Computed values

Task: estimate the LAK on r2SCAN geometries result for the nearest metal to an H on metal at interstitial H (charge -1) in amorphous In-Ga-O with In:Ga = 2:1 (remark: such values missed their lab check; a learned potential made the glass; some sites aren't minima in HSE06; some sites include a lasting rearrangement of the glass; most sites probably have a lower form).
Answer: site-averaged magnitude of the ⁷¹Ga NMR quadrupolar coupling C_Q (11 such Ga sites) 17.1 MHz, minimum absolute ⁷¹Ga quadrupolar coupling constant C_Q among 11 sites where that atom is Ga 7.3 MHz, absolute ⁷¹Ga C_Q (highest of 11 sites where that metal is Ga) 29.2 MHz, standard deviation (1σ) of the magnitude of the ⁷¹Ga quadrupolar coupling constant C_Q over 11 sites where that atom is Ga 7.8 MHz, mean ⁷¹Ga quadrupolar coupling strength C_Q (magnitude) over 5 sites bonded to 3 O and 1 H 21.2 MHz and mean ⁷¹Ga quadrupolar coupling strength C_Q (magnitude) over 5 sites bonded to 4 O and 1 H 14.0 MHz